DFT results

According to HSE06 hybrid DFT, an O_{i} center in wurtzite gallium nitride (charge -1, spin 1/2, about Cs symmetry, nucleus: Ga with 4 N at 1.94 to 2.01 Å and 1 O at 2.11 Å, 1.94 Å from the atom with the most spin, mean of 2 alike) (remark: this charge is never the stable one) has a quadrupole coupling eQVzz/h of ⁶⁹Ga of -21.0 MHz, a field-gradient asymmetry η of 0.29, a net spin on the atom (in its Voronoi cell) of -0.007 electrons, a net s spin on the atom (in its PAW sphere) of -0.003 electrons, a net p spin on the atom (in its PAW sphere) of -0.005 electrons and a net d spin on the atom (in its PAW sphere) of 0.002 electrons.

At the PBEsol on HSE06 geometries level, a Cr_{Ga} center in β-gallium oxide (C2/m, no. 12) (charge +2, spin 1/2, on the Ga site with 4 O at a mean 1.84 Å, about Cs symmetry, nucleus: Ga with 4 O at 1.82 to 1.92 Å, 3.06 Å from the atom with the most spin, mean of 2 alike) shows a quadrupole coupling eQVzz/h of ⁶⁹Ga of 34.9 MHz and a net spin on the atom (in its Voronoi cell) of 0.007 electrons.

According to HSE06 hybrid DFT, F_{i}–Mg_{Zn} in monoclinic IGZO (InGaZnO4) (P2/m, no. 10) (Ga and Zn ordered in rows, charge 0, spin 1/2, about C1 symmetry, nucleus: Ga with 5 O at 1.88 to 2.12 Å, 3.55 Å from the atom with the most spin) (remark: a lower, rearranged state exists; the sign means little, as η is near 1) has a quadrupole coupling eQVzz/h of ⁶⁹Ga of -5.30 MHz and a field-gradient asymmetry η of 0.94.